First-principles data

Crystal, Case, Theory, Remark, Result
otherwise hydrogen-covered silicon (001)-(2×1) surface, "reaction C2H2(g) → C2H2* (addition to dangling bonds; one C atom bonds to each site) at the two atoms of one dimer (bare Ge and bare Ge), slab model with a 2.36 nm² lateral cell", transition-state theory on ωB97M-V//r2SCAN+rVV10, r2SCAN+rVV10 missed its lab check on barriers, "log10 of the rate in s⁻¹ per unoccupied site for gas-phase reactant at 1 Torr crossing the barrier at 400 °C 3.2; log10 of the rate in s⁻¹ per unoccupied site for gas-phase reactant at 1 Torr crossing the barrier at 600 °C 3.1; log10 of the rate in s⁻¹ per unoccupied site for gas-phase reactant at 1 Torr crossing the barrier at 800 °C 3.1; log10 of the rate in s⁻¹ per unoccupied site for gas-phase reactant at 1 Torr crossing the barrier at 1000 °C 3.2; log10 k (s⁻¹) for barrier crossing from the adsorbed state, 400 °C 8.4; log10 k (s⁻¹) for barrier crossing from the adsorbed state, 600 °C 9.2"
α-cristobalite SiO2(101) with 4.9 single silanols per nm², "etch step (*O)2TiF2 + HCl(g) → (*O)TiClF2 + *OH (HCl breaking the Ti-O back bond; once the site has reacted with 1 HF; Ti in place of the reacting Si atom; the site also has a dative bond to *OH), 1.63 nm² cell", transition-state theory on rev-vdW-DF2//r2SCAN+rVV10, r2SCAN+rVV10 missed its lab check on barriers, log10 of the forward rate per vacant site (s⁻¹) from the gas at a reactant partial pressure of 1 Torr and 25 °C -4.4; log10 of the forward rate per vacant site (s⁻¹) from the gas at a reactant partial pressure of 1 Torr and 250 °C -1.6; log10 of the forward rate per vacant site (s⁻¹) from the gas at a reactant partial pressure of 1 Torr and 600 °C 0.0; log₁₀ of the surface reaction rate constant k (s⁻¹) from the adsorbed state at 25 °C 0.7; log₁₀ of the surface reaction rate constant k (s⁻¹) from the adsorbed state at 250 °C 5.5; log₁₀ of the surface reaction rate constant k (s⁻¹) from the adsorbed state at 600 °C 8.0
H-covered Si(110) with one adatom bound to each topmost Si, "etch step (*Si)(*SiH)2Si(OH) + H2O(g) → (*Si)(*SiH)Si(OH)2 + *SiH2 (H2O breaking the Si-Si chain bond), simulation box with 1.25 nm² in-plane area", transition-state theory on RPBE//r2SCAN+rVV10, r2SCAN+rVV10 missed its lab check on barriers, log10 of the forward rate per vacant site (s⁻¹) from the gas at a reactant partial pressure of 1 Torr and 25 °C -33.8; log10 of the forward rate per vacant site (s⁻¹) from the gas at a reactant partial pressure of 1 Torr and 250 °C -18.4; log10 of the forward rate per vacant site (s⁻¹) from the gas at a reactant partial pressure of 1 Torr and 600 °C -10.1
clean Ge(111)-2×2 with adatoms, "reaction PH3(g) → PH2* + H* (dissociative adsorption; PH2 goes to the Ge rest atom and H to the Ge adatom) at an adatom and the nearest rest atom (bare Ge and bare Ge), 1.66 nm² cell", transition-state theory on r2SCAN+rVV10, this method missed its lab check on barriers, "log10 of the rate in s⁻¹ per unoccupied site for gas-phase reactant at 1 Torr crossing the barrier at 300 °C 1.7; log10 of the rate in s⁻¹ per unoccupied site for gas-phase reactant at 1 Torr crossing the barrier at 400 °C 1.8; log10 of the rate in s⁻¹ per unoccupied site for gas-phase reactant at 1 Torr crossing the barrier at 500 °C 1.9; log10 k (s⁻¹) for barrier crossing from the adsorbed state, 300 °C 10.5"
β-Si3N4(0001) with 6.0 NH2 and 6.0 NH per nm², "reaction N-Hf(C5H5)(NMe2)2* + N2H4 → N-Hf(C5H5)(NMe2)(NHNH2)* + HNMe2 (co-reactant's ligand exchange; following N-H* + HfCp(NMe2)3 → N-Hf(C5H5)(NMe2)2* + HNMe2; the grafted Hf is bonded to one NH of the surface), 1.50 nm² cell", transition-state theory on RPBE//r2SCAN+rVV10, r2SCAN+rVV10 missed its lab check on barriers, log10 of the rate in s⁻¹ per unoccupied site for gas-phase reactant at 1 Torr crossing the barrier at 100 °C -15.4; log10 of the rate in s⁻¹ per unoccupied site for gas-phase reactant at 1 Torr crossing the barrier at 200 °C -11.8; log10 of the rate in s⁻¹ per unoccupied site for gas-phase reactant at 1 Torr crossing the barrier at 300 °C -9.4; log10 of the rate in s⁻¹ per unoccupied site for gas-phase reactant at 1 Torr crossing the barrier at 400 °C -7.6
otherwise bare InP(001)(2×4) mixed-dimer surface, "reaction AsH3(g) + Cl* → AsH2* + HCl(g) (exchange with a surface group; the molecule's H atom bonds to the surface group's Cl atom, and the rest of the molecule stays on the surface) at a surface In atom, neighbouring P site occupied by H, cell area 2.77 nm²", transition-state theory on ωB97M-V//r2SCAN+rVV10, not checked against measurements; the barrier may be largely the molecule's release from another site; the products lie above the transition state, "log10 of the rate in s⁻¹ per unoccupied site for gas-phase reactant at 1 Torr crossing the barrier at 400 °C -1.6; log10 of the rate in s⁻¹ per unoccupied site for gas-phase reactant at 1 Torr crossing the barrier at 550 °C -0.9; log10 of the rate in s⁻¹ per unoccupied site for gas-phase reactant at 1 Torr crossing the barrier at 700 °C -0.4; log10 k (s⁻¹) for barrier crossing from the adsorbed state, 400 °C 4.6; log10 k (s⁻¹) for barrier crossing from the adsorbed state, 550 °C 5.8; log10 k (s⁻¹) for barrier crossing from the adsorbed state, 700 °C 6.7"
"bilayer-stepped 4H-SiC(000-1), otherwise H-saturated", "reaction SiH4(g) → SiH3* + H* (dissociative adsorption) at two neighbouring atoms of a step's edge (bare Si and bare Si), slab model with a 2.62 nm² lateral cell", transition-state theory on rev-vdW-DF2//r2SCAN+rVV10, r2SCAN+rVV10 missed its lab check on barriers; a barrierless path may exist; a spin crossing wasn't calculated; a structure isn't fully relaxed; its electronic state is in doubt, log10 of the rate in s⁻¹ per unoccupied site for gas-phase reactant at 1 Torr crossing the barrier at 1100 °C 4.4; log10 of the rate in s⁻¹ per unoccupied site for gas-phase reactant at 1 Torr crossing the barrier at 1350 °C 4.3; log10 of the rate in s⁻¹ per unoccupied site for gas-phase reactant at 1 Torr crossing the barrier at 1600 °C 4.3